Task: estimate the LAK on r²SCAN geometries result for an O atom (bonded to 1 In and 2 Ga at 1.88 to 2.12 Å) in InGaZnO4 in a low-density amorphous state at 5.53 g/cm³ (defect-free, quenched sample 6) (remark: such values missed their lab check; a learned potential made the glass).
Answer: ¹⁷O C_Q 4.95 MHz